formula	case	theory	length of the new Al-Ga bond in the product [Å]	length of the new Cl-N bond in the product [Å]
clean (10-10)-oriented GaN surface	reaction AlCl3(g) → AlCl2* + Cl* (dissociative adsorption; AlCl2 goes to the Ga atom and Cl to the N atom) at two bonded surface atoms (bare Ga and bare N), 1.32 nm² slab cell	r2SCAN+rVV10	2.39	1.84